First-principles data

| crystal | space group | case | functional | remark | result | expt. |
|---|---|---|---|---|---|---|
| Na2AuCuO4 | Amm2 | - | LDA+U | without LO-TO splitting | top zone-centre optical mode 645 cm⁻¹ | - |
| HfNb2TiSi4 | Pmmm | at 10 GPa | DFT (PBEsol) | - | average volume per atom 14.6 Å^3/atom | - |
| Hf2Ti2AlN5 | Imm2 | - | MACE-MPA-0 (machine-learned potential) | - | G_Hill 138.2 GPa; Hill Young's modulus E_H 351.9 GPa; Poisson's ratio (Voigt–Reuss–Hill average) 0.273; longitudinal sound velocity v_l (polycrystalline) 7.102 km s⁻¹; v_t (polycrystal) 3.966 km s⁻¹; elastic-constant Debye temperature T_D 602.4 K | - |
| rock-salt EuS | - | -1.6% uniaxial strain along [111] | DFT (PBE) | - | Fermi-surface average of v_F 1.464 10⁵ m/s; maximum spin magnetic moment on a single atom 6.560 μB; strain energy per atom 1.657 meV/atom; uniaxial stress σ (positive in tension) -1.178 GPa | - |
| LiAgCl2 | R3m | - | DFT (PBEsol) | - | average volume per atom 22.7 Å^3/atom | - |
| WCoSi | Pnma | - | MACE-MPA-0 (machine-learned potential) | - | average volume per atom 12.3 Å^3/atom | - |
| AgAl | R-3m | +1.2% biaxial strain in the (0001) plane | DFT-LDA | - | density of electronic states g(E) within roughly 0.2 eV on either side of the Fermi level 0.326 states/eV per atom; Fermi-surface average of v_F 10.38 10⁵ m/s; strain energy per atom 2.578 meV/atom; average in-plane normal stress (+ tensile, − compressive) 2.212 GPa | - |
| LiBi6Se8 | R-3 | - | GFN1-xTB (tight binding) | - | second-order elastic constant C44 6.69 GPa; Poisson's ratio (Voigt–Reuss–Hill average) 0.373; longitudinal sound velocity v_l (polycrystalline) 3.197 km s⁻¹; v_t (polycrystal) 1.441 km s⁻¹; elastic-constant Debye temperature T_D 165.6 K | - |
| Ca2AsCl | P3m1 | - | WC | - | calculated band gap 1.70 eV | - |
| GeS | - | 2D sheet, -1.2% uniaxial strain in its plane, at right angles to a shortest lattice vector | DFT-LDA | - | lowest zone-center optical phonon frequency (negative if imaginary) 77.64 cm⁻¹ | - |
| Pb3TiF10 | Pmmm | - | PBEsol0 | - | calculated band gap 4.04 eV | - |
| MgNi2Mn2O8 | Cmce | - | PBE+U | - | average volume per atom 10.9 Å^3/atom | - |
| B1 MgO | - | - | r2SCAN+rVV10 | - | direction-averaged hole mass m_h (harmonic mean) 0.890 mₑ | - |
| NaLaPI | P4/mmm | - | DFT (PBEsol) | - | calculated band gap 0.26 eV | - |
| Na3ClI2 | P-3m1 | +3% biaxial strain in the (0001) plane, other dimensions held | PBE+D3 | - | calculated direct band gap 3.410 eV | - |
| Sr2TiRuO6 | P4/mmm | - | DFT (PBEsol) | - | lowest zone-center optical phonon frequency (negative if imaginary) 97.47 cm⁻¹ | - |
| double perovskite MgLa2TiO6 | - | -1.6% uniaxial strain along [100] | DFT (PBEsol) | - | strain energy per atom 2.142 meV/atom; uniaxial stress σ (positive in tension) -3.450 GPa | - |
| Pb3SnTi2O9 | P4/mmm | - | PBE+U | - | average electron effective mass 0.94 mₑ | - |
| ordered AlP0.6As0.4 | R3m | on the lattice of Ga5P3As2 | DFT (PBE) | - | mean distance to the closest neighbouring atom 2.408 angstrom; average Al-site bond length (4 nearest neighbors) 2.426 angstrom | - |
| cubic perovskite BaTiO3 | - | +0.75% biaxial strain in the (001) plane | DFT (PBEsol) | - | strain energy per atom 1.339 meV/atom; average in-plane normal stress (+ tensile, − compressive) 2.544 GPa | - |
| Ba2PbSnO6 | P4/mmm | -0.5% biaxial strain in the (001) plane | r2SCAN meta-GGA | - | strain along the (001) plane normal 0.289 % | - |
| ordered MoS1.5Se0.5 | P2_1/m | - | PBE+D3(BJ) | - | average volume per atom 17.9 Å^3/atom | - |
| ZnCd2WN4 | Pc | - | r2SCAN meta-GGA | - | calculated band gap 1.80 eV | - |
| Ge2WCrTe6 | - | 2D sheet | rSCAN | - | maximum spin magnetic moment on a single atom 3.005 μB | - |
| Ta3VO10 | Pm | at 8 GPa | MACE-MPA-0+D3(BJ) (machine-learned potential) | - | average volume per atom 11.5 Å^3/atom | - |
| YSc2AlN4 | I-4m2 | - | DFT (PBEsol) | - | average volume per atom 11.5 Å^3/atom | - |
| wurtzite CdS | - | - | DFT (PBE) | - | a-axis length 4.200 angstrom; unit cell dimension c 6.836 angstrom; theoretical density 4.594 g cm⁻³; mean distance to the closest neighbouring atom 2.568 angstrom; smallest first-neighbour distance of cadmium 2.568 angstrom; d_max from Cd to its first coordination shell 2.574 angstrom | a = 4.14 Å, density = 4.82 g/cm³ (greenockite, hexagonal) |
| perovskite BaSnO3 | - | - | DFT (PBE) | doubtful | average ε_∞ 5.808 | electronic permittivity = 3.39 (cubic perovskite, single crystal) |
| La2FeAlO6 | P4/mmm | at 4 GPa | DFT (PBEsol) | doubtful | maximum spin magnetic moment on a single atom 2.155 μB | - |
| YAl2N3 | P-3m1 | - | r2SCAN meta-GGA | - | average volume per atom 10.3 Å^3/atom | - |
| Ti3NbSe8 | Pm-3m | at 4.5 GPa | DFT (PBE) | - | maximum spin magnetic moment on a single atom 0.351 μB | - |
| ScAlO3 | Cm | -2.4% uniaxial strain along [100], other dimensions held | HSE06 hybrid DFT | - | calculated direct band gap 5.040 eV | - |